Computed values

crystal & symmetry & system & method & remark & result \\
\hline
AgAu$_3$Pt & P1 & - & DFT-PBEsol & - & density 18.05 g cm⁻³; ⟨d$_{NN}$⟩ 2.818 angstrom; a 4.947 angstrom; lattice parameter b 5.697 angstrom; unit cell dimension c 6.391 angstrom; mean bond length at the Au site for 12-fold coordination 2.855 angstrom \\
Nb2TiC3 & C2/m & Cl substituting for C (site 1 of 2), 1 in 15 & PET-OMat-S (machine-learned potential) & - & substitution energy 1.26 eV \\
NiPtV & Imm2 & - & RPBE & doubtful: it includes the strain energy of another functional's geometry & ΔE$_f$ -0.43 eV/atom \\
TiMoS4 & P-6m2 & - & PBE+D3(BJ) & - & a 3.217 angstrom; unit cell dimension c 11.87 angstrom \\
GeO$_2$ (germanium dioxide) & - & slab model of the (001) surface, approximately 7 Å thick & DFT (r2SCAN) & - & valence band maximum below the vacuum level 7.40 eV \\
In6TeSSe4 & Cm, No. 8 & isolated sheet, 2L & PBE+D3(BJ) & doubtful & valence band maximum below the vacuum level 5.18 eV \\
Ga$_2$BiYO$_6$ & R3 & - & DFT-PBEsol & doubtful: it includes the strain energy of another functional's geometry & ΔE$_{mix}$ vs. R3c BiGaO$_3$ and R3c YGaO$_3$ 9.500 meV/atom \\
Mo$_2$W$_2$S$_7$Se & P3m1 & - & SevenNet-0+D3(BJ) (machine-learned potential) & - & modulus of rigidity (Hill average) 27.59 GPa; aggregate Young's modulus Y (VRH) 71.89 GPa; elastic constant C$_{11}$ 187.3 GPa; elastic constant C$_{12}$ 96.38 GPa; elastic constant C$_{13}$ 13.14 GPa; elastic constant C$_{33}$ 57.76 GPa \\